r2SCAN+rVV10 run on hydroxylated α-cristobalite SiO₂(101) (single silanols, 4.9 OH/nm²), band of the Si-O stretch of OH bonded to Si (mixed with the bend of OH bonded to Si; motion of the slab's own bonds; 8 modes per cell) at the reacting site before the step O-H* + SiPh(OMe)3 → O-SiPh(OMe)2* + MeOH, cell area 1.6 nm² (remark: such values missed their lab check in r2SCAN+rVV10) finished: harmonic vibrational frequency of the band's lowest mode = 890 1/cm, position of the band's highest-lying mode in the harmonic approximation = 957 1/cm, vibrational wavenumber (harmonic, probing field normal to the surface) = 926 1/cm, harmonic IR band position for light polarized parallel to the surface = 914 1/cm